La3FeGa3Ge2 (space group P-62m)
functional: HSE06
density of states within about 0.2 eV of the Fermi energy: 0.280 states/eV per atom

FeRh<sub>5</sub>Ga<sub>4</sub> (space group P4/mmm)
functional: PBEsol
density of states within about 0.2 eV of the Fermi energy: 0.471 states/eV per atom
near-E<sub>F</sub> spin polarization: -47.07 %
max. atomic spin moment m<sub>s</sub>: 3.152 μ_B

Pd<sub>2</sub>Bi (10-10) surface (space group P-62m), d<sub>slab</sub> = 6.7 Å
functional: PBEsol
density of states within about 0.2 eV of the Fermi energy: 0.587 states/eV per atom

GaAl<sub>3</sub>PSb<sub>3</sub> (space group R3m)
functional: LDA
density of states within about 0.2 eV of the Fermi energy: 0.043 states/eV per atom

Ni<sub>3</sub>Fe (space group P4/nmm)
functional: r²SCAN+rVV10
density of states within about 0.2 eV of the Fermi energy: 1.032 states/eV per atom
near-E<sub>F</sub> spin polarization: -71.55 %
max. atomic spin moment m<sub>s</sub>: 2.884 μ_B
lab value: Ni3Fe (phase not stated): ordered moment 2.91 μB (for Fe)

BaCrS<sub>3</sub> (space group P6<sub>3</sub>/mmc)
functional: HSE06
density of states within about 0.2 eV of the Fermi energy: 0.124 states/eV per atom
near-E<sub>F</sub> spin polarization: 69.62 %
max. atomic spin moment m<sub>s</sub>: 2.385 μ_B

Zr<sub>3</sub>IrGa<sub>5</sub> (space group P-62m)
functional: HISS
density of states within about 0.2 eV of the Fermi energy: 0.271 states/eV per atom

VIr3In2 (space group P4/mmm)
functional: LDA
density of states within about 0.2 eV of the Fermi energy: 0.714 states/eV per atom

TiNbMo<sub>4</sub>Ru<sub>2</sub> (11-20) surface (space group R-3m), d<sub>slab</sub> = 11.0 Å
functional: HSE06
density of states within about 0.2 eV of the Fermi energy: 0.770 states/eV per atom

Pd<sub>2</sub>ZnIn (space group Fm-3m)
functional: r²SCAN
density of states within about 0.2 eV of the Fermi energy: 0.346 states/eV per atom
mean Fermi velocity ⟨v<sub>F</sub>⟩: 10.35 10⁵ m/s

ScPd6Sn2 (space group P-62m)
functional: HSE06
density of states within about 0.2 eV of the Fermi energy: 0.200 states/eV per atom

CeTeCl (001) surface (space group P4/nmm), d<sub>slab</sub> = 8.1 Å
functional: r²SCAN
density of states within about 0.2 eV of the Fermi energy: 1.800 states/eV per atom
near-E<sub>F</sub> spin polarization: 100 %
max. atomic spin moment m<sub>s</sub>: 1.036 μ_B

Pt<sub>4</sub>Sn (110) surface (space group I4/m), d<sub>slab</sub> = 8.9 Å
functional: r²SCAN
density of states within about 0.2 eV of the Fermi energy: 0.740 states/eV per atom

Co<sub>2</sub>Ni (001) surface (space group I4<sub>1</sub>/amd), d<sub>slab</sub> = 5.2 Å
functional: PBEsol
density of states within about 0.2 eV of the Fermi energy: 1.509 states/eV per atom
near-E<sub>F</sub> spin polarization: -77.30 %
max. atomic spin moment m<sub>s</sub>: 1.931 μ_B

Ta<sub>3</sub>VW<sub>4</sub> (110) surface (space group P4/mmm), d<sub>slab</sub> = 9.0 Å
functional: r²SCAN
density of states within about 0.2 eV of the Fermi energy: 0.867 states/eV per atom

LiLaSn<sub>2</sub> (001) surface (space group Cmcm), d<sub>slab</sub> = 11.3 Å
functional: HSE06
density of states within about 0.2 eV of the Fermi energy: 0.344 states/eV per atom

Ag2Al (space group P4/nmm), (101) surface, 11.1 Å film
functional: AM05
density of states within about 0.2 eV of the Fermi energy: 0.348 states/eV per atom

YAu3 (space group Pmmn), (001) surface, 15.3 Å film
functional: HSE06
density of states within about 0.2 eV of the Fermi energy: 0.420 states/eV per atom

Ba<sub>2</sub>Sr<sub>6</sub>Ca (110) surface (space group C2/m), d<sub>slab</sub> = 10.8 Å
functional: r²SCAN+SOC
density of states within about 0.2 eV of the Fermi energy: 1.466 states/eV per atom

PtCu<sub>3</sub> (space group R-3m)
functional: N12
density of states within about 0.2 eV of the Fermi energy: 0.338 states/eV per atom

CoPt2Ni (space group I4/mmm), (100) surface, 9.4 Å film
functional: LDA
density of states within about 0.2 eV of the Fermi energy: 1.510 states/eV per atom
near-E<sub>F</sub> spin polarization: -56.86 %
max. atomic spin moment m<sub>s</sub>: 1.953 μ_B

AlTiSiN (11-20) surface (space group P6<sub>3</sub>mc), d<sub>slab</sub> = 7.1 Å
functional: r²SCAN
remark: doubtful: the cells may differ in a second way, such as a distortion that only some of them made, so their differences needn't come from the stated change
density of states within about 0.2 eV of the Fermi energy: 0.406 states/eV per atom

NbV<sub>2</sub>Mo (space group P4/mmm)
functional: r²SCAN
density of states within about 0.2 eV of the Fermi energy: 1.302 states/eV per atom
mean Fermi velocity ⟨v<sub>F</sub>⟩: 4.008 10⁵ m/s

GaAlAsSb (010) surface (space group Cm), d<sub>slab</sub> = 10.6 Å
functional: r²SCAN+D3(BJ)
remark: doubtful
density of states within about 0.2 eV of the Fermi energy: 0.335 states/eV per atom